Simulation summary

formula; symmetry; method; remark; average electron effective mass [m_e]
GeHfO₃; P2₁/m, no. 11; MS2; -; 0.82
As2S2Se; Pnnm; mBEEF; -; 0.07
CuCsS; Cmcm, no. 63; PBEsol; doubtful: two programs disagree under PBEsol; 0.53
ordered Ga₀.₂Al₀.₈As; I-4m2, no. 119; PBEsol; doubtful; 0.32
TiSiO₄; Pmc2₁, no. 26; PBEsol; -; 1.70
CsHI2; I4/mcm; HSE06; doubtful; 0.65
NiLaSb; F-43m, no. 216; WC; -; 0.55
CsRb2At3; P-3m1; PBEsol; -; 0.27